| Compound | Space group | Case | Theory | Result |
|---|---|---|---|---|
| TaW6Ru | P4/mmm | - | LDA | density of states within about 0.2 eV of the Fermi level 0.721 states/eV per atom |
| Mg<sub>3</sub>Y<sub>4</sub>Sn | R-3m | - | MS-PBEl | density of states within about 0.2 eV of the Fermi level 0.701 states/eV per atom |
| Hf2VSSe5 | P3m1 | - | LDA | density of states within about 0.2 eV of the Fermi level 0.374 states/eV per atom; spin polarisation near the Fermi level 76.13 %; largest spin moment on one atom 1.167 μB |
| NbV<sub>2</sub>C<sub>2</sub> | R-3m | fixed HfV<sub>2</sub>C<sub>2</sub> cell | optB88-vdW | density of states within about 0.2 eV of the Fermi level 0.582 states/eV per atom |
| AlTe<sub>3</sub> | Cmcm | fixed ScTe<sub>3</sub> cell | rev-vdW-DF2 | density of states within about 0.2 eV of the Fermi level 0.604 states/eV per atom |
| MgLa<sub>2</sub>NiIn | P4/mmm | +4.5% shear, axes [110] and [001] | r2SCAN+SOC | density of states within about 0.2 eV of the Fermi level 0.777 states/eV per atom; energy relative to the unstrained cell 4.029 meV/atom; shear stress 1.007 GPa |
| Nb5MoCo4 | P4/mmm | -1% biaxial strain in the (001) plane | LDA | density of states within about 0.2 eV of the Fermi level 1.166 states/eV per atom |
| Zr<sub>7</sub>In | Cmmm | external pressure of 3 GPa | r2SCAN | density of states within about 0.2 eV of the Fermi level 1.109 states/eV per atom |
| NbPd<sub>3</sub>Zn<sub>2</sub> | P4/mmm | - | LDA | density of states within about 0.2 eV of the Fermi level 0.400 states/eV per atom |
| Sc<sub>3</sub>Se<sub>2</sub>S | Immm | - | r2SCAN | density of states within about 0.2 eV of the Fermi level 0.511 states/eV per atom |
| CuAl<sub>8</sub> | I4/mmm | ε<sub>biax</sub> = +2% in the (001) plane, all other strains zero | HSE06 | density of states within about 0.2 eV of the Fermi level 0.302 states/eV per atom; mean in-plane stress, positive in tension 4.101 GPa |
| ZrCoNi<sub>2</sub>Al<sub>4</sub> | P4/mmm | - | LDA | density of states within about 0.2 eV of the Fermi level 0.544 states/eV per atom |